DFT results

Q: What does r2SCAN meta-GGA give for a (110)-oriented O5 Sc2 Sn1 surface (Pnnm, No. 58)?
A: The surface energy is 0.85 J/m2.

Task: estimate the r²SCAN+rVV10 result for the (061) surface of Mo2SiSe2S4 (Cmm2) (remark: may be polar).
Answer: surface energy 0.55 J/m2

Q: What does r2SCAN meta-GGA give for a (0001)-oriented Hf3 K1 N4 surface (R3m, No. 160)?
A: The surface energy is 0.40 J/m2.

Q: What does r2SCAN meta-GGA give for a (10-10)-oriented Ag2 Li3 Mg3 Na4 Te8 surface (P3m1, No. 156)?
A: The surface energy is 0.37 J/m2.

Task: estimate the r2SCAN meta-GGA result for the (01-12) surface of LuF3 (P-3c1).
Answer: surface energy 0.85 J/m2

Task: estimate the r²SCAN+rVV10 result for a (001)-oriented Si3 Y2 surface (Amm2, No. 38).
Answer: surface energy 0.97 J/m2

Task: estimate the r2SCAN meta-GGA result for a (010)-oriented La23 O48 Ru1 surface (Pm, No. 6) (remark: may be polar).
Answer: surface energy 0.71 J/m2

Q: What does r2SCAN meta-GGA give for a (10-10)-oriented Bi18 C1 In5 Zr30 surface (P-31m, No. 162)?
A: The surface energy is 0.95 J/m2.

Task: estimate the r²SCAN+rVV10 result for a (001)-oriented Cd1 Te4 Tl2 surface (I-4, No. 82).
Answer: surface energy 0.31 J/m2

Task: estimate the r2SCAN meta-GGA result for a (001)-oriented Al1 Cu3 surface (I4/mmm, No. 139).
Answer: surface energy 1.78 J/m2

Q: What does r2SCAN meta-GGA give for a (10-13)-oriented As1 Pt1 Y1 surface (P6₃/mmc, No. 194)?
A: The surface energy is 1.23 J/m2.

Task: estimate the r²SCAN+rVV10 result for the (101) surface of PbMgI4 (P2/m).
Answer: surface energy 0.20 J/m2

Task: estimate the r2SCAN meta-GGA result for a (001)-oriented orthorhombic perovskite yttrium orthoscandate surface.
Answer: surface energy 1.50 J/m2

Task: estimate the r2SCAN meta-GGA result for the (001) surface of ZrBi2 (Pnma).
Answer: surface energy 0.68 J/m2

Q: What does r2SCAN meta-GGA give for a (110)-oriented In1 Os4 Sc5 surface (P4/m, No. 83)?
A: The surface energy is 1.99 J/m2.

Task: estimate the r²SCAN+rVV10 result for a (20-1)-oriented C4 Ir1 Yb3 surface (C2/m, No. 12).
Answer: surface energy 1.43 J/m2

Task: estimate the r2SCAN meta-GGA result for the (001) surface of Li3Ca2PN4 (P21/m).
Answer: surface energy 1.15 J/m2

Q: What does r2SCAN meta-GGA give for a (110)-oriented Al2 Pd1 surface (I4/mmm, No. 139)?
A: The surface energy is 0.73 J/m2.

Task: estimate the r2SCAN meta-GGA result for the (110) surface of K2NiF4-type Ca2SiO4 (I4/mmm).
Answer: surface energy 1.20 J/m2

Q: What does r²SCAN+rVV10 give for the (01-16) surface of Ca7Cd4Sb4Te5 (P-3m1)?
A: The surface energy is 0.65 J/m2.

Task: estimate the r2SCAN meta-GGA result for a (102)-oriented monoclinic niobium oxide phosphate surface.
Answer: surface energy 1.22 J/m2

Q: What does r2SCAN meta-GGA give for a (310)-oriented As1 B3 P2 surface (Cmc2₁, No. 36)?
A: The surface energy is 1.47 J/m2.

Q: What does r2SCAN meta-GGA give for a (101)-oriented Al4 Ba1 surface (I4/mmm, No. 139)?
A: The surface energy is 0.89 J/m2.

Task: estimate the r2SCAN meta-GGA result for the (201) surface of Ta5PtZn2 (P-4m2).
Answer: surface energy 2.39 J/m2